DFT results

Crystal  Space group  Method  Result
TcFe₂Br₈  C2/m  r²SCAN+U+rVV10  Fe 3d orbital occupancy per atom 6.2; barycentre of the filled part of the Fe 3d band referenced to the valence band edge Ev -3.77 eV; Tc 4d orbital occupancy per atom 5.3; barycentre of the filled part of the Tc 4d band referenced to the valence band edge Ev -3.12 eV; Br 4p orbital occupancy per atom 5.4; barycentre of the filled part of the Br 4p band referenced to the valence band edge Ev -2.21 eV
Sn₃Pb₂CaSe₆  C2/m  r²SCAN+rVV10  Pb 6s orbital occupancy per atom 1.9; barycentre of the filled part of the Pb 6s band referenced to the valence band edge Ev -7.86 eV; Pb 6p orbital occupancy per atom 1.7; Sn 5s orbital occupancy per atom 1.9; barycentre of the filled part of the Sn 5s band referenced to the valence band edge Ev -5.89 eV; Sn 5p orbital occupancy per atom 1.7
MoWSe₂S₂  P3̄m1  r²SCAN+rVV10  W 5d orbital occupancy per atom 4.9; barycentre of the filled part of the W 5d band referenced to the valence band edge Ev -3.99 eV; Mo 4d orbital occupancy per atom 5.3; barycentre of the filled part of the Mo 4d band referenced to the valence band edge Ev -2.95 eV; Se 4p orbital occupancy per atom 4.2; barycentre of the filled part of the Se 4p band referenced to the valence band edge Ev -3.48 eV
SnAgYS₃  C2/m  r²SCAN  S 3p orbital occupancy per atom 4.8; barycentre of the filled part of the S 3p band referenced to the valence band edge Ev -2.94 eV
MoPd3Pt3  P63/m  r²SCAN  Mo 4d orbital occupancy per atom 5.0; DOS-weighted average of E − EF over occupied Mo 4d states -3.35 eV; Pd 4d orbital occupancy per atom 9.3; DOS-weighted average of E − EF over occupied Pd 4d states -2.85 eV; Pt 5d orbital occupancy per atom 8.9; DOS-weighted average of E − EF over occupied Pt 5d states -3.69 eV
CuNi₁₂Sb₃  P4/mmm  r²SCAN  Sb 5p orbital occupancy per atom 3.5; DOS-weighted average of E − EF over occupied Sb 5p states -5.46 eV
Bi₂In₂Mg  Cm  r²SCAN+rVV10  In 5s orbital occupancy per atom 1.4; DOS-weighted average of E − EF over occupied In 5s states -4.95 eV; In 5p orbital occupancy per atom 1.7; Bi 6s orbital occupancy per atom 1.8; DOS-weighted average of E − EF over occupied Bi 6s states -11.00 eV; Bi 6p orbital occupancy per atom 3.7
LaScCu2  P4/mmm  r²SCAN  La 5d orbital occupancy per atom 2.5; DOS-weighted average of E − EF over occupied La 5d states -1.70 eV; La 4f orbital occupancy per atom 0.2; DOS-weighted average of E − EF over occupied La 4f states -1.25 eV; Sc 3d orbital occupancy per atom 1.9; DOS-weighted average of E − EF over occupied Sc 3d states -1.90 eV
Tl2CuRhF6  Fm-3m  r²SCAN  Tl 6s orbital occupancy per atom 1.9; barycentre of the filled part of the Tl 6s band referenced to the valence band edge Ev -3.84 eV; Tl 6p orbital occupancy per atom 0.4; barycentre of the filled part of the Tl 6p band referenced to the valence band edge Ev -5.61 eV; Cu 3d orbital occupancy per atom 9.6; barycentre of the filled part of the Cu 3d band referenced to the valence band edge Ev -0.62 eV
Co₂Y₅Si  I4/mcm  r²SCAN  Y 4d orbital occupancy per atom 2.1; DOS-weighted average of E − EF over occupied Y 4d states -1.62 eV; Co 3d orbital occupancy per atom 7.8; DOS-weighted average of E − EF over occupied Co 3d states -1.95 eV; Si 3p orbital occupancy per atom 3.3; DOS-weighted average of E − EF over occupied Si 3p states -2.15 eV
BaMg2MnTe4  Cmcm  r²SCAN+rVV10  Te 5p orbital occupancy per atom 5.2; barycentre of the filled part of the Te 5p band referenced to the valence band edge Ev -2.07 eV
In2Ga3  R-3m  r²SCAN  Ga 4p orbital occupancy per atom 1.9; DOS-weighted average of E − EF over occupied Ga 4p states -3.77 eV
RuLuSr₂O₆ double perovskite  -  r²SCAN  Lu 5d orbital occupancy per atom 1.3; barycentre of the filled part of the Lu 5d band referenced to the valence band edge Ev -3.15 eV; Lu 4f orbital occupancy per atom 14; barycentre of the filled part of the Lu 4f band referenced to the valence band edge Ev -2.12 eV; Ru 4d orbital occupancy per atom 5.5; barycentre of the filled part of the Ru 4d band referenced to the valence band edge Ev -4.20 eV
BiSnK₂  Pbcm  r²SCAN+rVV10  K 3p orbital occupancy per atom 6.0; DOS-weighted average of E − EF over occupied K 3p states -15.72 eV; Sn 5s orbital occupancy per atom 1.7; DOS-weighted average of E − EF over occupied Sn 5s states -7.12 eV; Sn 5p orbital occupancy per atom 2.7; DOS-weighted average of E − EF over occupied Sn 5p states -2.63 eV
LaRuCu  Imma  r²SCAN  Cu 3d orbital occupancy per atom 9.7; DOS-weighted average of E − EF over occupied Cu 3d states -3.29 eV
MnZnPr₂O₆  C2/m  r²SCAN+U  Pr 5d orbital occupancy per atom 1.2; barycentre of the filled part of the Pr 5d band referenced to the valence band edge Ev -2.79 eV; Zn 3d orbital occupancy per atom 9.9; barycentre of the filled part of the Zn 3d band referenced to the valence band edge Ev -4.49 eV; Mn 3d orbital occupancy per atom 4.8; barycentre of the filled part of the Mn 3d band referenced to the valence band edge Ev -3.69 eV